Crystal  Space group  System  Method  Remark  Result  expt.
ZrMnPd6  P4/mmm  -  OFR2  -  mean density of states in a window of roughly ±0.2 eV centred on E_F 0.584 states/eV per atom; spin polarisation near the Fermi level -0.40 %; largest local magnetic moment (spin contribution) 4.022 μ_B  -
VReSe3Te  Pm  -  r²SCAN+D3(BJ)  -  mean density of states in a window of roughly ±0.2 eV centred on E_F 0.336 states/eV per atom  -
TiZr2C2  Immm  +1% isotropic strain within the (001) plane  r²SCAN+SOC  -  mean density of states in a window of roughly ±0.2 eV centred on E_F 0.501 states/eV per atom  -
NpP  P63/mmc  -  AM05  -  mean density of states in a window of roughly ±0.2 eV centred on E_F 2.411 states/eV per atom; avg. Fermi velocity v_F 1.004 10⁵ m/s; spin polarisation near the Fermi level 76.51 %; largest local magnetic moment (spin contribution) 3.502 μ_B; energy difference ΔE vs. the rock salt (B1) structure 181.3 meV/atom  NpP (NaCl type, Fm-3m): ordered moment = 1.8 μB (for Np, smaller of two moments in 3+3- structure)
Nb2Ru7  C2/m  in the unit cell of Nb2Ni7  r²SCAN  -  mean density of states in a window of roughly ±0.2 eV centred on E_F 0.959 states/eV per atom  -
ScTiPbN  P-3m1  -  LDA (VWN)  -  mean density of states in a window of roughly ±0.2 eV centred on E_F 0.474 states/eV per atom  -
IrNiCuAl  Pmmm  -  WC  -  mean density of states in a window of roughly ±0.2 eV centred on E_F 0.799 states/eV per atom; avg. Fermi velocity v_F 3.109 10⁵ m/s  -
NbPt5Zn2  I4/mmm  -2% isotropic strain within the (001) plane  r²SCAN  -  mean density of states in a window of roughly ±0.2 eV centred on E_F 0.358 states/eV per atom; elastic strain energy 10.26 meV/atom; mean in-plane stress σ_∥ (positive = tensile) -5.885 GPa  -
RuPtAgAl  F-43m  -  PBEsol+SOC  -  mean density of states in a window of roughly ±0.2 eV centred on E_F 1.205 states/eV per atom; largest local magnetic moment (spin contribution) 0.394 μ_B; magnitude of the largest atomic orbital magnetic moment 0.066 μ_B  -
LuScSi  I4/mmm  -3% isotropic strain within the (001) plane  LAK  -  mean density of states in a window of roughly ±0.2 eV centred on E_F 0.953 states/eV per atom  -
BaCo2Ge  P63/mmc  -  HSE  -  mean density of states in a window of roughly ±0.2 eV centred on E_F 0.259 states/eV per atom; spin polarisation near the Fermi level -15.47 %; largest local magnetic moment (spin contribution) 1.955 μ_B  -
MgZr3Ir2NiGa2  Amm2  -  r²SCAN  -  mean density of states in a window of roughly ±0.2 eV centred on E_F 0.550 states/eV per atom  -
ScCu3O6  Cmmm  -1.5% [010] uniaxial strain  v2-sregTM  -  mean density of states in a window of roughly ±0.2 eV centred on E_F 0.665 states/eV per atom  -
Si5CSn4  R3m  +1% isotropic strain within the (11-20) plane  GGA-PBEsol  -  mean density of states in a window of roughly ±0.2 eV centred on E_F 0.104 states/eV per atom; elastic strain energy 2.050 meV/atom; mean in-plane stress σ_∥ (positive = tensile) 1.436 GPa  -
In5Sn2  C2/m  +1.5% [100] uniaxial strain  SG4  doubtful  mean density of states in a window of roughly ±0.2 eV centred on E_F 0.465 states/eV per atom  -
MnFe3Ni3  R3m  -  GGA-PBEsol  doubtful  mean density of states in a window of roughly ±0.2 eV centred on E_F 1.360 states/eV per atom; spin polarisation near the Fermi level -30.57 %; largest local magnetic moment (spin contribution) 2.102 μ_B  -